DFT results

Al5N2P3 (R3m, No. 160) by SCAN → calculated energy band gap 0.25 eV